Cs3PO4 (Pnma): theory against experiment

Formation energy. Calculations give -2.348 eV/atom with r2SCAN. Measurements give -1909 kJ/mol, or -2.473 eV/atom (formation enthalpy, 298 K).